DFT results

Crystal, System, Theory, Remark, Result
the reaction acac* → CH3C(CH)O* + CH3CO* on Cu(111), acac: acetylacetonate, harmonic transition-state theory on RPBE//rev-vdW-DF2, -, log10 of the forward rate constant in s⁻¹ (300 °C) -0.5
a-InGaZnO₄ cooled at a rate of 270 × 10¹² K/s, "O atom (neighbours Zn at 1.94 Å (which has 4 O), Ga at 1.95 Å (5 O), In at 2.15 Å (6 O), In at 2.24 Å (6 O)), defect-free, melt-quenched sample 3, broadened by 1 eV, energy scale aligned to the experimental peak of ZnO", r2SCAN with half a core hole, such values missed their lab check; a learned potential made the glass, onset of the O K-edge absorption (where the cross-section reaches 0.25 Mb) 531.99 eV; centroid of the O K-edge absorption (over 528 to 548 eV) 538.72 eV; peak energy of the O K-edge absorption (1st of 3 peaks) 533.9 eV; peak energy of the O K-edge absorption (2nd of 3 peaks) 536.3 eV; peak energy of the O K-edge absorption (3rd of 3 peaks) 540.0 eV
clean Ru(0001), "Br atom (bonded to Si) of intact adsorbed SiBr4, θ = 0.99 nm⁻²", r2SCAN on r2SCAN+rVV10 geometries, "at best metastable, as a reacted form is lower; a charge-transfer final state, so the main line may lie higher", "Bader charge of Br (with the core hole, counting its charge) -0.05 e; adsorbate's gain of Bader electrons with the core hole (which overstates the charge transfer) 0.97"
non-crystalline In-Zn oxide of metal composition In:Zn = 2:1, "Zn atom (bonded to 4 O; 3.74 Å from the defect) at an O vacancy holding one H (charge +1; as H on metal; the missing O was bonded to 3 In and 1 Zn; nearest metals In at 2.1 Å, Zn at 2.4 Å, In at 2.6 Å, In at 2.7 Å and In at 3.0 Å)", r2SCAN, "not checked against measurements; a learned potential made the glass; includes a lasting rearrangement of the glass; without the cell's charged background, about 0.2 eV higher per unit of positive charge; with the core hole its sign may differ", initial-state Zn 1s binding-energy shift (relative to its element's mean in the defect-free film) -0.07 eV; initial-state Zn 1s binding-energy shift (relative to the same atom without the defect) 0.15 eV